Computed values

formula	symmetry	case	expt.	method	remark	result
BaScAs	P4/nmm, no. 129	(101) slab, 7.9-Å-thick slab	-	PBEsol	-	electron work function 2.32 eV
TiBi2	Fddd, no. 70	(010) slab, 7.6-Å-thick slab	-	LDA	-	specific surface energy 0.96 J/m2
Ru3Co5Si8	R3	Ir substituting for Co (next to 7 Si), 1 in 10	-	r²SCAN	doubtful: the average over energy may be far from the value at the Fermi level itself, and can even change the other way	N(E) within ~0.4 eV of EF 0.302 states/eV per atom
BaCaLa2Rh	P2/m, no. 10	Sr on the Ca site (SrCa), 1 out of 6	-	PBEsol	-	ΔE_sub 0.19 eV
Cr2RhN	R3m, no. 160	(11-20) slab, 4.0-Å-thick slab	-	r²SCAN+rVV10	-	specific surface energy 2.97 J/m2
CsHgBiF6	P312, no. 149	(11-20) slab, 6.2-Å-thick slab	-	r²SCAN	-	specific surface energy 0.15 J/m2
Sc6AlN7	R-3, no. 148	-	-	r²SCAN	-	unit-cell edge length a 8.310 Å; unit-cell parameter c 7.699 Å
CsZnInP2	C2/m, no. 12	(010) slab, 6.2-Å-thick slab	-	HSE06	-	conduction band minimum below the vacuum level 3.37 eV
Hf5Ru4Zn	P4/mmm, no. 123	-	-	MACE-MPA-0 (machine-learned potential)	-	minimum optical phonon frequency ω_min at the Γ point (imaginary modes negative) 41.65 1/cm
BiSO3F	P2_1/m, no. 11	-	-	HSE12+SOC	-	theoretical VBM–CBM gap 3.72 eV
Ba2Au	I4/mcm, no. 140	-	-	r²SCAN+rVV10	-	ΔHf -0.50 eV/atom
Li2MgCdBi2	P-4m2, no. 115	Be on the Mg site (BeMg), 1 out of 4	-	MACE-MPA-0 (machine-learned potential)	-	ΔE_sub 1.45 eV
Zn2Al7	P-31m, no. 162	(10-10) slab, 16.9-Å-thick slab	-	PBEsol	-	electron work function 4.12 eV
InGaSe3	Cc	(010) surface, 17.9 Å film	-	PBEsol	-	specific surface energy 0.34 J/m2
Ta3Mo2Rh	Cmmm, no. 65	-	-	r²SCAN	-	unit-cell edge length a 4.512 Å; b-axis lattice constant 13.48 Å; unit-cell parameter c 3.225 Å; D_calc 14.18 g/cm^3; average nearest-neighbor distance 2.753 Å; shortest interatomic distance 2.734 Å
12H-CdI2	P-3m1	-	CdI2 (hexagonal): formation enthalpy -203.3 kJ/mol (298 K)	N12	doubtful: it includes the strain energy of another functional's geometry	ΔHf -0.54 eV/atom